Relaxed structures from a DFT study of Re on Ga's site in Ga3AlAs4 (P-43m)

They can include metastable forms and reference structures, such as a clean host or a free molecule. Learned potentials proposed many of the starting structures, and made any amorphous part.

A periodic cell (Al12As48Ga35Re), relaxed in r2SCAN with forces of up to 0.21 eV/Å left:
96
Lattice="5.6712 11.3425 5.6712 5.6712 5.6712 -11.3425 -5.6712 11.3425 -5.6712" pbc="T T T"
As 1.376 18.464 -15.561
Ga 2.834 11.341 -14.177
Ga -0.002 14.177 -14.178
Ga 2.831 17.014 -14.171
As 4.252 12.756 -12.755
As 1.417 15.588 -12.756
As 4.252 24.1 -12.759
Al -0.003 11.344 -11.342
Ga 2.838 14.178 -11.337
Al 0.015 17.013 -11.341
Ga 2.838 19.842 -11.341
Al 5.669 22.686 -11.341
As 4.283 9.902 -9.9
As 1.418 12.756 -9.927
As -1.412 15.6 -9.933
As 4.257 15.601 -9.924
As 1.419 18.43 -9.918
As 7.085 18.431 -9.924
As 4.254 21.269 -9.925
Re 5.66 8.521 -8.508
Ga -2.837 11.344 -8.506
Ga 2.83 11.341 -8.496
Ga -0.002 14.176 -8.508
Ga 5.671 14.179 -8.504
Ga 2.834 17.011 -8.503
Ga 5.673 19.85 -8.502
Ga 2.835 22.685 -8.505
As 4.29 7.115 -7.12
As 1.407 9.927 -7.082
As 7.055 9.892 -7.118
As -1.42 12.758 -7.083
As 4.25 12.764 -7.086
As 1.408 15.598 -7.087
As 7.086 15.6 -7.086
As 4.253 18.431 -7.088
As 1.412 21.27 -7.087
As 7.089 21.272 -7.081
As 4.251 24.104 -7.085
Ga 2.831 2.839 -5.671
Al -0.004 5.672 -5.67
Ga -2.835 8.508 -5.667
Ga 2.834 8.51 -5.674
Al -0.005 11.342 -5.666
Al 5.656 11.34 -5.673
Ga -2.836 14.184 -5.666
Ga 2.83 14.18 -5.673
Ga 8.502 14.174 -5.671
Al -0.003 17.018 -5.671
Al 5.667 17.013 -5.672
Al 11.328 17.013 -5.67
Ga 8.503 19.841 -5.667
Ga 2.832 19.85 -5.673
As 1.418 7.085 -4.257
As 4.248 9.928 -4.252
As 1.414 12.76 -4.255
As 7.083 12.751 -4.258
As -1.412 15.6 -4.256
As 4.251 15.597 -4.256
As 9.92 15.591 -4.256
As 1.415 18.432 -4.253
As 7.076 18.428 -4.254
As 4.251 21.271 -4.257
As -1.42 9.927 -4.248
Ga 0.001 2.837 -2.833
Ga 2.839 5.67 -2.838
Ga 0.002 8.504 -2.832
Ga 5.667 8.508 -2.837
Ga 2.831 11.343 -2.834
Ga 0.001 14.18 -2.834
Ga 5.668 14.177 -2.839
Ga 2.835 17.014 -2.834
Ga 8.503 17.015 -2.841
Ga 0 19.852 -2.832
Ga 5.666 19.852 -2.836
As 1.42 4.257 -1.418
As 4.251 7.089 -1.417
As 1.413 9.926 -1.414
As -1.413 12.757 -1.417
As 4.251 12.76 -1.418
As 1.415 15.6 -1.414
As 7.084 15.601 -1.416
As 4.253 18.432 -1.415
As 1.416 21.274 -1.409
Al 0.012 5.675 -0.002
Ga 2.836 8.509 0.001
Al -0.001 11.344 0
Al 5.669 11.345 0
Ga 2.834 14.179 0.002
As 1.418 7.093 1.417
As 4.256 9.927 1.416
As 7.086 12.76 1.417
As 4.253 15.597 1.417
As 1.417 18.431 1.417
Ga 2.835 5.669 2.83
Ga 2.835 11.341 2.834
As 4.252 12.759 4.251

A periodic cell (Al12As48Ga35Re, charge -1, atomic moments summing to 0.6 μB), relaxed in r2SCAN:
96
Lattice="5.6712 11.3425 5.6712 5.6712 5.6712 -11.3425 -5.6712 11.3425 -5.6712" pbc="T T T"
As 1.362 18.471 -15.515
Ga 2.833 11.348 -14.178
Ga 0.006 14.191 -14.172
As 1.425 15.6 -12.752
As 4.248 18.425 -12.755
Ga 2.825 19.867 -11.355
Al 5.675 5.689 -11.317
Ga 2.831 8.518 -11.344
Al -0.004 11.348 -11.345
Ga 2.837 14.178 -11.346
Al 0.01 17.007 -11.333
Al 5.674 22.689 -11.337
As 4.246 9.965 -9.955
As 7.085 12.747 -9.923
As 1.401 12.774 -9.932
As -1.412 15.593 -9.918
As 4.258 15.596 -9.924
As 1.426 18.428 -9.925
As 7.085 18.425 -9.924
As 4.259 21.27 -9.923
Re 5.593 8.543 -8.557
Ga 2.859 5.686 -8.486
Ga 0.006 8.509 -8.51
Ga -2.83 11.344 -8.5
Ga 8.481 11.312 -8.483
Ga 2.819 11.352 -8.52
Ga -0.013 14.173 -8.499
Ga 5.671 14.167 -8.507
Ga 2.833 17.011 -8.505
Ga -0.002 19.842 -8.514
Ga 5.67 19.855 -8.507
Ga 2.839 22.686 -8.505
As 4.338 7.102 -7.108
As 7.023 9.84 -7.14
As 1.425 9.922 -7.089
As 4.252 12.749 -7.089
As -1.418 12.753 -7.073
As 1.413 15.592 -7.085
As 7.085 15.594 -7.087
As 4.259 18.425 -7.087
As 9.922 18.43 -7.084
As 1.412 21.267 -7.089
As 7.08 21.27 -7.091
As 4.251 24.11 -7.088
Ga 2.835 2.841 -5.665
Al 0.002 5.67 -5.668
Ga -2.827 8.513 -5.67
Ga 2.86 8.482 -5.694
Al 0.009 11.33 -5.676
Al 5.679 11.318 -5.689
Ga 2.834 14.167 -5.675
Ga 8.51 14.173 -5.669
Al -0.006 17.005 -5.665
Al 5.678 17.015 -5.664
Ga 2.834 19.846 -5.674
Ga -2.857 14.151 -5.642
As 1.429 7.081 -4.261
As -1.404 9.925 -4.26
As 4.254 9.925 -4.258
As 7.082 12.75 -4.26
As 1.414 12.753 -4.252
As -1.423 15.596 -4.252
As 4.253 15.593 -4.259
As 9.922 15.593 -4.256
As 1.414 18.427 -4.253
As 7.094 18.428 -4.252
As 4.253 21.268 -4.259
Ga 0.01 8.507 -2.856
Ga -2.841 11.346 -2.851
Ga 0.002 2.837 -2.825
Ga 2.834 5.659 -2.834
Ga 2.836 11.333 -2.836
Ga -0.01 14.172 -2.833
Ga 5.672 14.177 -2.837
Ga 2.838 17.011 -2.833
Ga 0.005 19.851 -2.824
As 1.421 4.252 -1.408
As -1.413 7.104 -1.435
As 4.254 7.081 -1.415
As 1.417 9.918 -1.414
As 4.253 12.755 -1.416
As 1.413 15.596 -1.415
As 7.089 15.6 -1.417
As -1.417 18.424 -1.419
As 4.257 18.431 -1.417
As 1.415 21.281 -1.403
Al -0.002 5.687 -0.022
Ga 2.831 8.492 0.007
Al -0.003 11.341 -0.007
Al 5.671 11.341 0.004
Ga 2.834 14.177 0.003
As 4.256 9.919 1.416
As 7.087 12.758 1.42
As 4.253 15.597 1.419
As 1.418 18.439 1.415
Ga 2.839 11.339 2.838

A periodic cell (Al12As48Ga35Re, charge +1, atomic moments summing to 0.9 μB), relaxed in r2SCAN:
96
Lattice="5.6712 11.3425 5.6712 5.6712 5.6712 -11.3425 -5.6712 11.3425 -5.6712" pbc="T T T"
As 1.396 18.465 -15.558
Ga 2.848 16.997 -14.145
As 1.414 15.579 -12.753
As 4.255 24.099 -12.752
As 4.247 12.746 -12.749
Ga 2.842 14.175 -11.326
Al 0.028 17.01 -11.338
Al 5.674 17.015 -11.333
Ga 2.853 19.824 -11.32
As 4.264 9.891 -9.891
As 1.411 12.756 -9.925
As 7.085 12.772 -9.924
As -1.421 15.605 -9.94
As 4.254 15.605 -9.92
As 1.413 18.431 -9.914
As 4.256 21.275 -9.923
As 7.087 24.099 -9.922
Re 5.667 8.512 -8.506
Ga -2.843 11.346 -8.505
Ga 2.817 11.361 -8.473
Ga 0 14.19 -8.503
Ga 5.671 14.189 -8.503
Ga 2.836 17.013 -8.497
Ga 5.67 19.84 -8.505
Ga 2.83 22.679 -8.504
Ga 5.668 25.509 -8.505
As 4.266 7.123 -7.126
As 1.399 9.925 -7.085
As 7.069 9.889 -7.119
As -1.421 12.759 -7.085
As 4.253 12.774 -7.083
As 1.413 15.603 -7.08
As 7.085 15.602 -7.084
As 4.25 18.434 -7.083
As 1.413 21.271 -7.082
As 7.081 21.274 -7.085
As 4.25 24.097 -7.089
Ga -2.839 8.506 -5.663
Ga 2.817 8.536 -5.651
Al -0.005 11.348 -5.659
Al 5.638 11.347 -5.665
Ga -2.822 14.209 -5.685
Ga 2.828 14.184 -5.662
Ga 8.497 14.17 -5.679
Al 0.001 17.026 -5.667
Al 5.662 17.011 -5.676
Al 11.306 17.008 -5.673
Ga 8.484 19.818 -5.69
Ga 2.829 19.85 -5.669
Al 5.661 22.683 -5.666
As 1.41 7.082 -4.258
As 7.088 12.745 -4.264
As 1.413 12.76 -4.251
As -1.407 15.6 -4.251
As 4.25 15.603 -4.256
As 9.92 15.58 -4.255
As 7.071 18.43 -4.253
As 4.244 21.272 -4.253
As -1.419 9.923 -4.246
As 4.252 9.93 -4.241
As 1.414 18.439 -4.246
Ga 8.484 16.992 -2.863
Ga 2.842 5.682 -2.837
Ga 0.006 8.507 -2.819
Ga 5.672 8.511 -2.827
Ga 2.832 11.353 -2.826
Ga 0.01 14.184 -2.829
Ga 5.659 14.171 -2.849
Ga 2.832 17.016 -2.835
Ga 5.653 19.85 -2.837
Ga -0.005 19.856 -2.83
As 1.415 4.258 -1.43
As 4.255 7.092 -1.413
As 1.417 9.932 -1.409
As -1.406 12.761 -1.415
As 4.254 12.763 -1.412
As 1.419 15.603 -1.412
As 7.08 15.59 -1.419
As 4.245 18.433 -1.414
As 1.414 21.28 -1.399
Al 0.029 5.679 -0.004
Ga 2.84 8.514 0
Al 5.67 11.346 0
Ga 2.833 14.18 0
Ga 8.503 14.173 -0.005
Al 0.003 17.012 0.002
Al 5.662 17.013 -0.008
As 4.258 9.929 1.415
As 1.42 12.76 1.42
As 7.085 12.761 1.417
As 4.253 15.598 1.412
Ga 2.848 5.689 2.814
Ga 2.831 11.333 2.83
Ga 5.668 14.179 2.826
Ga 2.834 17.007 2.834
As 4.251 12.758 4.242

A periodic cell (Al6As24Ga17Re, charge +2, net moment 2 μB), relaxed in HSE06:
48
Lattice="-5.6712 -5.6712 5.6712 -5.6712 5.6712 5.6712 -5.6712 0 -11.3425" pbc="T T T"
As -7.066 1.451 -7.122
Ga -8.48 -2.774 -5.702
Al -11.304 0.018 -5.686
Al -5.611 0.003 -5.667
Ga -8.529 2.896 -5.642
As -7.068 -1.403 -4.269
As -9.917 1.424 -4.261
As -9.954 -4.209 -4.209
As -12.735 -1.446 -4.221
Ga -8.467 0.03 -2.887
Re -11.346 -2.824 -2.826
Ga -14.212 0.029 -2.785
Ga -2.833 -0.018 -2.837
Ga -11.339 2.845 -2.837
Ga -5.668 2.832 -2.817
As -9.946 -1.444 -1.447
As -4.246 -1.426 -1.416
As -12.763 1.428 -1.411
As -7.089 1.406 -1.411
As -9.921 4.239 -1.411
Ga -8.47 -2.891 0.024
Al -11.379 0.019 0.015
Al -5.669 -0.016 -0.012
Al -0.057 0.006 -0.003
Ga -8.499 2.82 0.007
As -9.92 -4.247 1.434
As -12.754 -1.404 1.434
As -7.091 -1.415 1.405
As -9.913 1.394 1.409
As -4.278 1.419 1.418
As -7.089 4.244 1.417
Ga -5.669 -2.841 2.816
Ga -8.503 -0.018 2.835
Ga -2.853 -0.019 2.773
Ga -11.316 2.834 2.821
Ga -5.689 2.833 2.847
Ga -14.156 -0.015 2.899
As -7.089 -4.247 4.236
As -4.257 -1.407 4.243
As -9.919 -1.413 4.263
As -12.726 1.421 4.25
As -7.092 1.397 4.261
As -4.274 4.27 4.271
Ga -8.538 -2.889 5.642
Al -11.342 -0.015 5.683
Ga -8.51 2.82 5.662
As -9.919 1.405 7.082
As -7.088 4.238 7.082

A periodic cell (Al6As24Ga17Re, charge +1, net moment 1 μB), relaxed in HSE06:
48
Lattice="-5.6712 -5.6712 5.6712 -5.6712 5.6712 5.6712 -5.6712 0 -11.3425" pbc="T T T"
As -7.069 1.444 -7.118
Ga -8.488 -2.8 -5.694
Al -11.307 0.003 -5.677
Al -5.623 0.002 -5.676
Ga -8.511 2.871 -5.656
As -7.07 -1.403 -4.273
As -9.912 1.42 -4.263
As -9.939 -4.216 -4.22
As -12.729 -1.452 -4.219
Ga -8.481 0.013 -2.866
Re -11.342 -2.84 -2.831
Ga -14.184 0.01 -2.813
Ga -2.826 -0.018 -2.841
Ga -11.333 2.839 -2.839
As -9.939 -1.451 -1.46
As -15.603 -1.402 -1.404
As -4.243 -1.429 -1.422
As -12.756 1.423 -1.416
As -7.079 1.409 -1.424
As -9.912 4.24 -1.416
Ga -8.481 -2.873 0
Al -11.364 0.002 -0.002
Al -5.665 -0.012 -0.014
Al -0.032 0.005 0.001
Ga -8.493 2.819 0
As -9.91 -4.255 1.421
As -12.747 -1.412 1.427
As -7.089 -1.421 1.4
As -9.914 1.395 1.405
As -4.26 1.408 1.413
As -7.077 4.241 1.413
Ga -11.326 -2.84 2.841
Ga -5.668 -2.841 2.818
Ga -8.498 -0.016 2.829
Ga -2.831 -0.011 2.805
Ga -11.325 2.831 2.818
Ga -5.668 2.829 2.843
Ga -14.168 -0.007 2.859
As -7.083 -4.255 4.239
As -4.252 -1.414 4.241
As -12.731 1.408 4.246
As -9.908 -1.42 4.26
As -7.082 1.396 4.256
Ga -8.512 -2.872 5.658
Al -11.331 -0.011 5.676
Ga -8.502 2.818 5.663
As -9.914 1.407 7.088
As -7.084 4.24 7.081

A periodic cell (Al6As24Ga17Re), relaxed in HSE06:
48
Lattice="-5.6712 -5.6712 5.6712 -5.6712 5.6712 5.6712 -5.6712 0 -11.3425" pbc="T T T"
Ga -8.501 0 -8.508
As -7.064 1.449 -7.113
Ga -8.504 -2.822 -5.673
Al -11.332 0.001 -5.662
Al -5.659 0.007 -5.678
Ga -8.507 2.847 -5.667
As -7.078 -1.409 -4.26
As -9.92 1.423 -4.254
As -9.95 -4.22 -4.224
As -12.726 -1.449 -4.219
Re -11.343 -2.838 -2.835
Ga -14.177 0 -2.826
Ga -8.505 -0.002 -2.846
Ga -2.833 -0.003 -2.837
Ga -11.341 2.838 -2.834
As -9.96 -1.451 -1.45
As -15.602 -1.408 -1.408
As -4.251 -1.419 -1.412
As -12.763 1.424 -1.413
As -7.086 1.412 -1.425
As -9.921 4.252 -1.414
Ga -8.504 -2.842 -0.008
Al -11.349 0.003 -0.008
Al -5.673 -0.001 -0.001
Al -0.01 0.008 0.009
Ga -8.504 2.827 -0.004
As -9.918 -4.254 1.416
As -12.754 -1.409 1.417
As -7.092 -1.42 1.413
As -9.925 1.411 1.414
As -4.256 1.411 1.415
As -7.084 4.25 1.413
Ga -11.336 -2.835 2.832
Ga -5.672 -2.837 2.837
Ga -14.179 0.002 2.838
Ga -8.504 -0.004 2.834
Ga -11.339 2.835 2.835
Ga -5.667 2.836 2.837
As -7.092 -4.254 4.254
As -9.917 -1.419 4.256
As -4.257 -1.409 4.256
As -12.75 1.412 4.257
As -7.08 1.409 4.256
Ga -8.504 -2.841 5.676
Al -11.337 -0.002 5.673
Ga -8.504 2.827 5.672
As -9.922 1.414 7.093
As -7.088 4.251 7.087

A periodic cell (Al6As24Ga17Re, charge -2, net moment 2 μB), relaxed in HSE06:
48
Lattice="-5.6712 -5.6712 5.6712 -5.6712 5.6712 5.6712 -5.6712 0 -11.3425" pbc="T T T"
As -7.082 -1.388 -9.907
Ga -8.49 0.041 -8.452
As -9.902 -1.424 -7.07
As -7.079 1.485 -7.072
As -9.933 4.256 -7.074
Ga -8.469 -2.878 -5.683
Al -5.694 0.027 -5.683
Ga -8.539 2.795 -5.656
Al -11.314 -5.634 -5.646
Al -11.355 -0.044 -5.645
As -7.072 -1.425 -4.261
As -9.934 -4.165 -4.248
As -9.942 1.379 -4.224
Re -11.361 -2.849 -2.84
Ga -5.674 -2.838 -2.83
Ga -8.527 -0.065 -2.801
Ga -2.834 -0.001 -2.835
Ga -11.339 2.822 -2.835
As -7.088 -4.256 -1.408
As -9.941 -1.524 -1.429
As -4.26 -1.409 -1.401
As -12.734 1.38 -1.445
As -7.089 1.425 -1.438
As -9.927 4.282 -1.432
Ga -8.486 -2.811 0.016
Al -11.32 -0.054 -0.035
Al -5.681 0.023 0.011
Ga -8.514 2.849 -0.022
As -9.912 -4.26 1.413
As -12.778 -1.421 1.399
As -9.938 1.419 1.397
As -4.247 1.418 1.413
As -7.079 4.262 1.402
As -7.069 -1.399 1.453
Ga -11.348 -2.826 2.803
Ga -14.191 0.044 2.784
Ga -8.504 0.034 2.836
Ga -5.661 2.842 2.833
Ga -5.661 -2.825 2.865
As -9.943 -1.401 4.219
As -7.094 -4.259 4.258
As -7.069 1.425 4.269
Ga -8.525 -2.814 5.649
Al -11.329 0.02 5.663
Ga -8.492 2.852 5.69
As -7.078 -1.499 7.077
As -9.918 1.429 7.105
Ga -8.483 -0.055 8.47

A periodic cell (Al6As24Ga17Re, charge +4), relaxed in HSE06:
48
Lattice="-5.6712 -5.6712 5.6712 -5.6712 5.6712 5.6712 -5.6712 0 -11.3425" pbc="T T T"
As -7.006 1.504 -7.157
Ga -8.431 -2.734 -5.746
Al -11.294 0.025 -5.699
Al -5.57 -0.03 -5.633
Ga -8.569 2.935 -5.607
As -7.056 -1.411 -4.258
As -9.914 1.403 -4.257
As -12.752 4.225 -4.257
As -10.011 -4.158 -4.175
As -12.728 -1.461 -4.185
Ga -8.43 0.045 -2.895
Re -11.342 -2.805 -2.829
Ga -2.828 -0.031 -2.835
Ga -11.333 2.834 -2.843
Ga -5.669 2.825 -2.803
As -9.961 -1.452 -1.468
As -4.245 -1.419 -1.419
As -12.762 1.414 -1.42
As -7.079 1.408 -1.395
As -9.924 4.224 -1.416
Al -11.39 0.029 0.031
Al -5.658 -0.018 -0.009
Al -0.096 -0.023 -0.04
Ga -8.488 2.817 0.018
Ga -8.434 -2.9 0.052
As -9.919 -4.227 1.436
As -12.743 -1.413 1.437
As -7.079 -1.399 1.41
As -9.896 1.39 1.405
As -4.277 1.434 1.44
As -7.089 4.249 1.417
Ga -2.883 -0.063 2.739
Ga -5.667 -2.842 2.798
Ga -8.507 -0.029 2.837
Ga -11.286 2.825 2.815
Ga -14.118 -0.057 2.938
Ga -5.721 2.819 2.852
As -7.089 -4.221 4.232
As -4.269 -1.416 4.242
As -12.724 1.442 4.235
As -9.933 -1.401 4.26
As -7.112 1.389 4.268
As -4.292 4.261 4.262
Ga -8.582 -2.904 5.61
Al -11.356 -0.016 5.676
Ga -8.524 2.818 5.652
As -9.932 1.408 7.066
Ga -8.585 0.049 8.571

A periodic cell (Al6As24Ga17Re, charge -4), relaxed in HSE06 with forces of up to 0.10 eV/Å left:
48
Lattice="-5.6712 -5.6712 5.6712 -5.6712 5.6712 5.6712 -5.6712 0 -11.3425" pbc="T T T"
As -7.083 -1.373 -9.889
Ga -8.506 0.062 -8.431
As -9.896 -1.441 -7.055
As -7.096 1.497 -7.053
As -9.923 4.245 -7.055
Ga -8.448 -2.927 -5.703
Al -5.697 0.04 -5.685
Al -11.316 -5.621 -5.644
Al -11.364 -0.078 -5.629
Ga -8.559 2.749 -5.638
As -9.926 -4.149 -4.27
As -7.086 -1.437 -4.282
As -12.691 -1.579 -4.238
As -9.955 1.331 -4.199
Re -11.359 -2.938 -2.834
Ga -5.689 -2.834 -2.841
Ga -8.533 -0.112 -2.761
Ga -2.839 -0.001 -2.838
Ga -11.338 2.795 -2.838
As -9.989 -1.595 -1.451
As -12.715 1.335 -1.473
As -7.094 -4.249 -1.406
As -4.282 -1.389 -1.401
As -7.092 1.462 -1.44
As -9.929 4.299 -1.45
Al -11.304 -0.083 -0.051
Ga -8.489 -2.788 0.015
Al -5.692 0.051 0.013
Ga -8.514 2.892 -0.023
As -9.915 -4.254 1.415
As -12.783 -1.435 1.379
As -9.935 1.436 1.382
As -4.241 1.424 1.406
As -7.061 4.282 1.406
As -7.065 -1.354 1.472
Ga -11.342 -2.797 2.8
Ga -14.18 0.067 2.759
Ga -8.501 0.082 2.842
Ga -5.645 2.846 2.841
Ga -5.669 -2.804 2.868
As -9.946 -1.358 4.209
As -7.096 -4.261 4.251
As -7.063 1.445 4.291
Ga -8.513 -2.796 5.651
Al -11.323 0.047 5.66
Ga -8.493 2.894 5.69
As -9.917 1.459 7.105
Ga -8.471 -0.1 8.431

A periodic cell (Al6As24Ga17Re, charge -4), relaxed in HSE06:
48
Lattice="-5.6712 -5.6712 5.6712 -5.6712 5.6712 5.6712 -5.6712 0 -11.3425" pbc="T T T"
As -7.084 -1.379 -9.897
Ga -8.516 0.024 -8.428
As -7.113 1.461 -7.066
As -9.925 4.253 -7.083
As -9.934 -1.451 -7.045
Al -11.311 -5.636 -5.65
Ga -8.458 -2.9 -5.681
Al -5.703 0.035 -5.688
Ga -8.55 2.77 -5.663
Al -11.368 -0.062 -5.606
As -9.898 -4.208 -4.279
As -7.088 -1.416 -4.258
As -12.664 -1.548 -4.186
As -9.945 1.361 -4.203
Re -11.339 -2.992 -2.835
Ga -5.693 -2.829 -2.831
Ga -8.538 -0.08 -2.757
Ga -2.837 0.004 -2.837
Ga -11.341 2.805 -2.837
As -10.012 -1.548 -1.486
As -12.731 1.364 -1.467
As -7.104 -4.253 -1.414
As -4.274 -1.393 -1.4
As -7.077 1.467 -1.43
As -9.931 4.292 -1.442
Al -11.303 -0.058 -0.063
Ga -8.522 -2.778 -0.026
Al -5.684 0.051 0.015
Ga -8.516 2.879 -0.018
As -9.909 -4.254 1.406
As -12.746 -1.448 1.369
As -7.088 -1.368 1.445
As -9.945 1.444 1.399
As -4.234 1.418 1.414
As -7.066 4.278 1.402
Ga -11.322 -2.806 2.81
Ga -14.168 0.023 2.757
Ga -8.502 0.085 2.838
Ga -5.646 2.841 2.83
Ga -5.691 -2.813 2.86
As -9.922 -1.369 4.23
As -7.105 -4.257 4.264
As -7.057 1.444 4.279
Ga -8.482 -2.78 5.696
Al -11.33 0.049 5.656
Ga -8.494 2.877 5.689
As -9.934 1.463 7.098
Ga -8.467 -0.075 8.429

A periodic cell (Al6As24Ga17Re, charge -3, net moment 3 μB), relaxed in HSE06:
48
Lattice="-5.6712 -5.6712 5.6712 -5.6712 5.6712 5.6712 -5.6712 0 -11.3425" pbc="T T T"
As -7.083 -1.398 -9.908
Ga -8.501 -0.003 -8.425
As -7.055 1.44 -7.114
As -9.941 -1.446 -7.043
Al -5.714 0.004 -5.686
Ga -8.497 2.772 -5.705
Ga -8.51 -2.897 -5.639
Al -11.369 -0.026 -5.631
As -9.95 -4.232 -4.229
As -12.716 -1.459 -4.217
As -7.094 -1.428 -4.241
As -9.93 1.398 -4.241
Re -11.341 -2.857 -2.839
Ga -5.693 -2.834 -2.815
Ga -8.531 -0.03 -2.791
Ga -2.835 0.006 -2.836
Ga -11.341 2.811 -2.836
As -9.967 -1.464 -1.457
As -7.112 -4.265 -1.416
As -4.263 -1.402 -1.4
As -12.748 1.398 -1.43
As -7.067 1.449 -1.429
As -9.929 4.273 -1.432
Ga -8.525 -2.785 -0.027
Al -16.969 0.006 0.02
Al -11.308 -0.026 -0.039
Al -5.675 0.03 0.018
Ga -8.516 2.854 -0.016
As -9.912 -4.266 1.393
As -12.74 -1.447 1.372
As -7.084 -1.396 1.443
As -9.942 1.439 1.419
As -4.222 1.404 1.416
As -7.076 4.267 1.404
Ga -11.321 -2.824 2.799
Ga -14.179 -0.004 2.757
Ga -8.505 0.043 2.838
Ga -5.642 2.836 2.814
Ga -5.69 -2.825 2.872
As -9.928 -1.397 4.232
As -4.245 4.244 4.245
As -7.098 -4.268 4.277
As -7.064 1.441 4.253
Ga -8.482 -2.785 5.696
Al -11.338 0.029 5.656
Ga -8.494 2.854 5.686
As -9.944 1.449 7.098
Ga -8.48 -0.026 8.461

A periodic cell (Al6As24Ga17Re, charge +3, net moment 1 μB), relaxed in HSE06 with forces of up to 0.12 eV/Å left:
48
Lattice="-5.6712 -5.6712 5.6712 -5.6712 5.6712 5.6712 -5.6712 0 -11.3425" pbc="T T T"
As -7.001 1.447 -7.145
Ga -8.445 -2.766 -5.718
Al -11.296 0.018 -5.702
Al -5.583 -0.012 -5.661
Ga -8.546 2.911 -5.636
As -7.048 -1.414 -4.271
As -9.906 1.401 -4.266
As -12.755 4.233 -4.256
As -10.013 -4.212 -4.19
As -12.701 -1.451 -4.214
Ga -8.44 0.024 -2.898
Re -11.342 -2.814 -2.83
Ga -14.227 0.026 -2.778
Ga -2.827 -0.02 -2.841
Ga -11.327 2.839 -2.847
Ga -5.66 2.824 -2.812
As -9.967 -1.449 -1.459
As -4.24 -1.422 -1.42
As -12.752 1.413 -1.417
As -7.083 1.4 -1.411
As -9.91 4.232 -1.424
Ga -8.442 -2.906 0.034
Al -11.372 0.02 0.024
Al -5.658 -0.016 -0.015
Al -0.073 -0.006 -0.018
Ga -8.483 2.817 0.009
As -9.913 -4.239 1.431
As -12.737 -1.418 1.427
As -7.078 -1.409 1.401
As -9.901 1.394 1.404
As -4.282 1.423 1.426
As -7.082 4.249 1.412
Ga -5.661 -2.845 2.804
Ga -8.497 -0.02 2.83
Ga -2.871 -0.039 2.757
Ga -11.292 2.831 2.817
Ga -5.702 2.829 2.843
Ga -14.125 -0.033 2.906
As -7.082 -4.238 4.229
As -4.258 -1.423 4.246
As -12.712 1.425 4.234
As -9.919 -1.405 4.26
As -7.092 1.394 4.262
As -4.285 4.262 4.263
Ga -8.559 -2.907 5.62
Al -11.342 -0.015 5.677
Ga -8.515 2.816 5.653
As -9.914 1.399 7.076

A periodic cell (Al6As24Ga17Re, charge -2), relaxed in HSE06:
48
Lattice="-5.6712 -5.6712 5.6712 -5.6712 5.6712 5.6712 -5.6712 0 -11.3425" pbc="T T T"
As -7.068 -1.395 -9.928
As -7.254 1.319 -6.936
Ga -8.495 -2.88 -5.671
Al -11.306 -5.608 -5.645
Al -11.33 -0.016 -5.642
Al -5.663 -0.009 -5.648
Ga -8.544 2.892 -5.638
As -7.082 -1.425 -4.253
As -9.981 -4.119 -4.197
As -12.582 -1.519 -4.173
As -9.922 1.426 -4.237
Ga -14.103 -0.053 -2.9
Ga -8.527 -0.032 -2.809
Ga -2.838 0.01 -2.844
Ga -11.343 2.822 -2.828
Re -11.493 -3.046 -2.676
As -10.013 -1.525 -1.557
As -4.258 -1.417 -1.42
As -12.745 1.4 -1.441
As -7.078 1.443 -1.44
As -9.92 4.28 -1.435
Ga -8.531 -2.788 -0.067
Al -11.302 -0.042 -0.077
Al -5.666 0.034 -0.009
Ga -8.504 2.855 -0.021
As -9.908 -4.234 1.4
As -12.736 -1.386 1.409
As -7.084 -1.408 1.391
As -9.927 1.414 1.388
As -4.241 1.436 1.409
As -7.074 4.266 1.406
Ga -11.32 -2.814 2.828
Ga -5.678 -2.843 2.835
Ga -8.487 0.029 2.815
Ga -2.872 -0.026 2.829
Ga -14.2 0.055 2.774
Ga -11.356 2.823 2.829
Ga -5.653 2.851 2.84
As -7.105 -4.249 4.256
As -9.89 -1.396 4.254
As -4.267 -1.443 4.262
As -12.754 1.405 4.262
As -7.064 1.421 4.256
Ga -8.444 -2.773 5.712
Al -11.32 0.018 5.666
Ga -8.488 2.853 5.669
As -9.9 1.422 7.09
As -9.924 -1.371 9.921

A periodic cell (Al6As24Ga17Re, charge -1, net moment 3 μB), relaxed in HSE06:
48
Lattice="-5.6712 -5.6712 5.6712 -5.6712 5.6712 5.6712 -5.6712 0 -11.3425" pbc="T T T"
As -7.085 -1.387 -9.905
Ga -8.494 0.043 -8.464
As -9.903 -1.42 -7.08
As -7.107 1.497 -7.054
Al -11.335 -5.635 -5.653
Ga -8.449 -2.853 -5.71
Al -5.676 0.037 -5.688
Al -11.348 -0.05 -5.647
Ga -8.561 2.818 -5.632
As -9.909 -4.17 -4.287
As -7.067 -1.411 -4.27
As -4.244 1.413 -4.251
As -9.947 1.376 -4.22
Re -11.34 -2.831 -2.83
Ga -8.511 -0.052 -2.806
Ga -2.834 -0.008 -2.836
Ga -11.341 2.83 -2.836
As -12.733 1.378 -1.451
As -9.893 -1.5 -1.378
As -4.252 -1.418 -1.405
As -7.088 1.421 -1.435
As -9.927 4.285 -1.436
Ga -8.457 -2.837 0.045
Al -11.331 -0.045 -0.023
Al -5.673 0.014 0.002
Ga -8.515 2.846 -0.024
As -12.778 -1.417 1.408
As -7.059 -1.4 1.449
As -9.93 1.415 1.397
As -4.256 1.417 1.416
As -7.085 4.251 1.408
Ga -11.352 -2.828 2.811
Ga -14.189 0.046 2.793
Ga -8.505 0.021 2.836
Ga -11.337 2.837 2.83
Ga -5.67 2.835 2.842
Ga -5.659 -2.831 2.858
As -9.951 -1.399 4.224
As -7.094 -4.26 4.25
As -12.752 1.418 4.255
As -7.077 1.412 4.275
As -4.27 4.261 4.27
Ga -8.55 -2.837 5.624
Al -11.338 0.014 5.67
Ga -8.493 2.845 5.693
As -7.112 -1.508 7.053
As -9.92 1.42 7.104
Ga -8.494 -0.053 8.474
